reaction Si3H8* → SiH3SiHSiH3* + H* on Si-terminated CoSi2(111) precovered with 6.3 CH2CHCH2 per nm², slab cell with a surface area of 1.12 nm² / RPBE//rev-vdW-DF2 (remark: the surface itself rearranges; an adsorbed state may be short-lived; the search may have missed a lower arrangement of the layer; the barrier may be too low, as DFT didn't follow the whole path) / reverse barrier referenced to the products adsorbed separately: 1.40 eV
dissociation of adsorbed H$_2$ into 2 H adatoms on Rh(111) at a Cp coverage of 2.5 nm⁻², slab cell with a surface area of 1.57 nm² / RPBE//rev-vdW-DF2 (remark: the top lies below the separated reactants or products) / reverse barrier referenced to the products adsorbed separately: 0.60 eV / saddle-point energy with respect to the gaseous reactant: 0.07 eV
reaction Ru(C6H6)(tmm)* → Ru(CH2C(CH)CH2)(C6H6)* + H* on Ru(0001) precovered with 12.6 O per nm², 1.59 nm² cell, tmm: trimethylenemethane / rev-vdW-DF2 (remark: this method missed its lab check on clean surfaces' barriers; the barrier may be too low, as DFT didn't follow the whole path) / reverse barrier referenced to the products adsorbed separately: 1.01 eV
surface step N$_2$H$_4$* + F* → NH$_2$NH* + HF* on an Mo(110) slab carrying 7.1 preadsorbed F atoms per nm², slab cell with a surface area of 1.12 nm² / RPBE//rev-vdW-DF2 (remark: the layer rearranges into a higher form than its reference, and a lower one may exist; an adsorbed state may be short-lived) / reverse barrier referenced to the products adsorbed separately: 0.37 eV